## ReNbTe4 (space group P-6m2, #187), at 4 GPa
r2SCAN+rVV10 results
density of states within about 0.2 eV of the Fermi energy: 0.773 states/eV per atom